First-principles data

| Compound | Space group | Case | Method | Remark | Result | experiment |
|---|---|---|---|---|---|---|
| Zr3WN6 | Cmc21 | neutral Zr vacancy (site 1 of 2), 40-atom cell, from the pure elements | r²SCAN | doubtful | E_f 13.0 eV | - |
| Ca2In2S5 | P-3m1 | - | HSE06+D3 | - | electron effective mass 0.24 m_e | - |
| RbC2N2I3 | Pmmn | Se substitutional on I (SeI) (1-fold site), on 1 of 12 sublattice sites | PBEsol | - | substitution energy E_sub 1.1 eV | - |
| alpha-NbPd3 | - | Ge substitutional on Pd (GePd) (site 1 of 2), dopant: Ge, 16.7% | r²SCAN | - | N(E) within ~0.4 eV of EF 0.588 states/eV per atom | - |
| HgZn2Se2Te (11-20) surface | P3m1 | 6.3 Å thin film | r2SCAN+rVV10 | - | E_surf 0.4 J/m² | - |
| U4PdPt3Au16 | P-43m | - | SevenNet-0 (machine-learned potential) | - | formation enthalpy -0.1 eV atom⁻¹ | - |
| Ir2CuAl4 (10-11) surface | R-3m | 10.8 Å thin film | HLE17 | - | vacuum work function 4.9 eV | - |
| CaPd4Bi2 | P42/mnm | Hf substituting for Ca, 1 in 4 | LDA | doubtful: it includes the strain energy of another functional's geometry | substitution energy E_sub 1.0 eV | - |
| cinnabar CdTe | P3121 | - | HSE06 | - | computed largest eigenvalue gap in the neighborhood of the Fermi level 0.884 eV; computed ε(lowest unoccupied) − ε(highest occupied) 0.884 eV | CdTe (cubic, F-43m): band gap 1.45 eV |
| Cu4ZnAl | C2/m | - | EV93 | - | N(E) within ~0.2 eV of EF 0.267 states/eV per atom | - |
| Ba4Cu3O6Se | Im-3m | neutral missing Cu atom (VCu), 28-atom cell, μi = μi(pure element) | PBEsol | - | E_f 1.5 eV | - |
| NbPt6Ni2 | C2/m | (100) surface, 16.5 Å film | HSE12s | - | computed bandgap 0.0 eV | - |
| Cs2PbCl2At2 | I4/mmm | neutral missing Pb atom (VPb), supercell of 35 atoms | HSE06 | doubtful | total magnetic moment per cell 2 μ_B | - |
| MgCdSeTe (010) surface | Cc | 4.4 Å thin film | TM | - | conduction band minimum below the vacuum level 3.2 eV | - |
| Ca4PdAg (101) surface | P4/mcc | 9.5 Å thin film | HISS | - | vacuum work function 2.9 eV | - |
| CdSnGe2O6 | C2/c | (010) surface, 10.0 Å film | SG4 | - | IP 5.2 eV | - |
| PdSn4 | C2/m | Pt substitutional on Pd (PtPd), on 1 of 6 sublattice sites | PBEsol | - | a-axis lattice constant 9.164 Å; b 9.136 Å; lattice parameter c 5.619 Å; mean distance between the dopant and its 8 nearest neighbours 2.798 Å; per-atom volume change ΔV/V0 0.065 % | - |
| cobalt digermanide (101) surface | I4/mcm | 7.5 Å thin film | LDA | doubtful: it includes the strain energy of another functional's geometry | E_surf 1.3 J/m² | - |
| CaAl4 (100) surface | I4/mmm | 10.7 Å thin film | r2SCAN+D4 | - | N(E) within ~0.2 eV of EF 0.307 states/eV per atom | - |
| Y2NiIn (110) surface | P4/mmm | 7.2 Å thin film | r²SCAN | - | E_surf 1.1 J/m² | - |
| Ni7PtCu | Fmm2 | - | SOGGA | doubtful: it includes the strain energy of another functional's geometry | mixing energy relative to Ni8Cu and Pt8Cu in the I4/mmm structure -17.43 meV per atom | - |
| SrMg2Zn2 | I4/mmm | neutral Sr on the Zn site (SrZn), 25-atom cell, μi = μi(pure element) | HSE06 | doubtful: it includes the strain energy of another functional's geometry | E_f 2.2 eV | - |
| HgP2 (11-20) surface | P63/mmc | 6.6 Å thin film | MACE-MPA-0 (machine-learned potential) | - | E_surf 0.3 J/m² | - |
| Ru3RhPt2 | P3m1 | - | PBEsol+DMFT | - | computed bandgap 0.0 eV | - |
| AlAsSe3 | C2/m | neutral Ar interstitial defect (Ar_i), supercell of 30 atoms | DD-RSH-CAM | - | computed largest eigenvalue gap in the neighborhood of the Fermi level 1.804 eV; computed ε(lowest unoccupied) − ε(highest occupied) 1.804 eV | - |
| MoCr3Rh4 (100) surface | I4/mmm | 9.3 Å thin film | r²SCAN | not the ground state; doubtful | vacuum work function 4.6 eV | - |
| Sr2AlGeAs | P21/m | - | PBEsol | - | mean atomic volume 29 A^3/atom | - |
| Sr2Te5Se | Cmm2 | - | PBEsol | doubtful | average ε∞ 16.66; direction-averaged n(0) 4.082 | - |
| digallium pentatelluride | I4/m | - | HSE06 | - | formation enthalpy -0.3 eV atom⁻¹ | - |
| MgCdSe2 (010) surface | Cm | 8.5 Å thin film | r²SCAN | - | computed bandgap 2.5 eV | - |
| LuSn2 | Cmcm | - | HSE12 | - | computed bandgap 0.0 eV | - |
| LaRhPtAl2 | P4/nmm | neutral missing Pt atom (VPt), supercell of 30 atoms | r²SCAN | - | average outward relaxation of the first-neighbor shell around the defect 0.042 Å; largest host-atom relaxation distance 0.100 Å | - |